Simulation summary

formula & space group & functional & result \\
\hline
Co3NiP2 & Pmc21 & DFT (r2SCAN) & largest local spin moment inside an integration sphere 1.24 Bohr magnetons; stabilization energy of the best altermagnetic state over the best competing magnetic state -32 meV per magnetic atom \\
V₃PdAg & I4mm & DFT (r2SCAN) & largest local spin moment inside an integration sphere 1.55 Bohr magnetons \\
Li2ReCl6 & R-3 & r2SCAN+rVV10 & largest local spin moment inside an integration sphere 1.83 Bohr magnetons \\
Rb₂LaNpTe₄ & P2/m & r2SCAN+rVV10 & largest local spin moment inside an integration sphere 3.86 Bohr magnetons \\
YbAg₂ & I4/mmm & DFT (r2SCAN) & largest local spin moment inside an integration sphere 0.21 Bohr magnetons \\
Na2AgRhO4 & P2/m & DFT (r2SCAN) & largest local spin moment inside an integration sphere 0.43 Bohr magnetons \\
La2MnAlS6 & P21/c & DFT (r2SCAN) & largest local spin moment inside an integration sphere 3.67 Bohr magnetons; stabilization energy of the best altermagnetic state over the best competing magnetic state -8.6 meV per magnetic atom \\
Hf₂FePd & P4/mmm & DFT (r2SCAN) & largest local spin moment inside an integration sphere 1.75 Bohr magnetons \\
Ti₂VRh & P4/mmm & DFT (r2SCAN) & largest local spin moment inside an integration sphere 1.51 Bohr magnetons \\
CsNpZrTe₅ & Pmma & r2SCAN+rVV10 & largest local spin moment inside an integration sphere 3.65 Bohr magnetons \\
BaFeAgP & P4/nmm & DFT (r2SCAN) & largest local spin moment inside an integration sphere 2.52 Bohr magnetons \\
YBi₂RuO₈ & Cmmm & DFT (r2SCAN) & largest local spin moment inside an integration sphere 1.40 Bohr magnetons \\